With optB86b-vdW, we obtain for few-layer MoSe$_2$ (5 layers, AbA BcB AbA CaC AbA stacking order) (sites lettered from the bottom, anions in capitals) (remark: not checked against measurements; sensitive to the choice of valence shells) an interlayer binding energy E$_b$ per interface of 24.97 meV/Å².

Calculations on single-layer SnSe$_2$ stacked on polar single-layer Al$_2$Se$_3$ with the α-In$_2$Se$_3$ structure (1×1 on 1×1 cells, the polar layer strained to fit, the polar layer's dipole away from SnSe2, which lies on its sixfold side) with r²SCAN+rVV10 (remark: not checked against measurements) yield an interlayer adhesion energy of 15.68 meV/Å², an interlayer distance between facing atomic planes of 3.200 angstrom, a V(top vacuum) − V(bottom vacuum) of -1.945 V and an electron transfer to SnSe$_2$ from the polar layer of 1.88 ×10¹² cm⁻².

Calculations on monolayer GaSe on a polar monolayer of α-In2Se3-type Al2Se3 (1×1 on 1×1 cells, the polar layer strained to fit, the polar layer's dipole away from GaSe, which lies on its sixfold side) with r²SCAN+rVV10 (remark: not checked against measurements) yield an interlayer adhesion energy of 15.20 meV/Å², an interlayer distance between facing atomic planes of 3.290 angstrom, a V(top vacuum) − V(bottom vacuum) of -1.956 V and an electron transfer to GaSe from the polar layer of 0.53 ×10¹² cm⁻².

With rev-vdW-DF2, we obtain for a bilayer of α-In2Se3-type Al2Te3 (fourfold side down) sliding from AbBcA BcCaB to AbBcA CaAbC stacking (sites lettered from the bottom, anions in capitals) (remark: not checked against measurements; rough, as the gap is nearly or fully closed; sensitive to the choice of valence shells) an interlayer binding energy (in AbBcA BcCaB stacking) of 17.54 meV/Å² and a peak interlayer shear stress (out of AbBcA BcCaB stacking) of 353 MPa.

With DFT-LDA, we obtain for SnSSe on SnSe$_2$ with the Se plane at the interface (Se-Sn-S upward), sliding from AbC AcB to AbC BaC stacking (sites lettered from the bottom, anions in capitals, strained to a common lattice) (remark: not checked against measurements; the LDA lacks long-range dispersion) an E$_b$ (AbC AcB stacking) of 13.65 meV/Å².

With optB86b-vdW, we obtain for a two-layer MoSSe stack with atomic planes Se, Mo, S, S, Mo, Se from bottom to top, under interlayer sliding from AbA BcB into AbA CaC stacking (at +4% biaxial strain, sites lettered from the bottom, anions in capitals) (remark: not checked against measurements; sensitive to the choice of valence shells) an interlayer adhesion energy of 24.82 meV/Å², a sliding energy barrier of 19.11 meV per unit cell, an interlayer slip barrier per unit interface area of 1.961 meV/Å² and a maximum interlayer shear stress of 513 MPa.

With r²SCAN+rVV10, we obtain for 6-layer AbACaCAbABcBCaCAbA MoS$_2$ (sites lettered from the bottom, anions in capitals) (remark: not checked against measurements) an interlayer binding energy E$_b$ per interface of 22.18 meV/Å².

Calculations on a bilayer of WSiGeN4 (N-Si-N-W-N-Ge-N from the bottom) on WSi2N4 sliding from AbBcBbA BcCaCcB to AbBcBbA CaAbAaC stacking (sites lettered from the bottom, anions in capitals, strained to a common lattice) with r²SCAN+rVV10 (remark: not checked against measurements) yield an interlayer binding energy (in AbBcBbA BcCaCcB stacking) of 27.28 meV/Å², a sliding barrier (out of AbBcBbA BcCaCcB stacking) of 13.57 meV per unit cell, a sliding barrier per area (out of AbBcBbA BcCaCcB stacking) of 1.840 meV/Å², a sliding barrier (out of AbBcBbA CaAbAaC stacking) of 13.54 meV per unit cell and a peak interlayer shear stress (out of AbBcBbA BcCaCcB stacking) of 551 MPa.

With rev-vdW-DF2, we obtain for a bilayer of GaSe-type GaInS2 (S-In-Ga-S from the bottom) on GaSe-type GaInS2 (S-Ga-In-S from the bottom) sliding from AbbA BccB to AbbA CaaC stacking (sites lettered from the bottom, anions in capitals) (remark: not checked against measurements; this method probably binds layers somewhat too strongly) an interlayer adhesion energy of 16.03 meV/Å², a sliding energy barrier of 15.02 meV per unit cell and an interlayer slip barrier per unit interface area of 1.244 meV/Å².

With optB86b-vdW, we obtain for monolayer AlS in the GaSe structure on polar monolayer α-In$_2$Se$_3$ (2×2 on √3×√3 cells, rotated by 30°, the polar layer strained to fit, the polar layer's dipole away from GaSe-type AlS, which lies on its sixfold side) (remark: not checked against measurements; sensitive to the choice of valence shells) an interlayer adhesion energy of 16.25 meV/Å² and an interlayer distance between facing atomic planes of 3.360 angstrom.

Calculations on a bilayer of WSiGeN4 (N-Si-N-W-N-Ge-N from the bottom) on MoSi2N4 sliding from AbBcBbA BcCaCcB to AbBcBbA CaAbAaC stacking (sites lettered from the bottom, anions in capitals, strained to a common lattice) with r²SCAN+rVV10 (remark: not checked against measurements) yield an interlayer binding energy (in AbBcBbA CaAbAaC stacking) of 26.88 meV/Å², a sliding barrier (out of AbBcBbA CaAbAaC stacking) of 13.44 meV per unit cell, a sliding barrier per area (out of AbBcBbA CaAbAaC stacking) of 1.824 meV/Å², a sliding barrier (out of AbBcBbA BcCaCcB stacking) of 13.42 meV per unit cell and a peak interlayer shear stress (out of AbBcBbA CaAbAaC stacking) of 547 MPa.

With rev-vdW-DF2, we obtain for a parallel bilayer of GaSe-type InTe sliding from AbbA BccB to AbbA CaaC stacking (sites lettered from the bottom, anions in capitals) (remark: not checked against measurements; sensitive to the choice of valence shells) an interlayer adhesion energy of 15.55 meV/Å², a sliding energy barrier of 25.04 meV per unit cell, an interlayer slip barrier per unit interface area of 1.547 meV/Å² and a maximum interlayer shear stress of 313 MPa.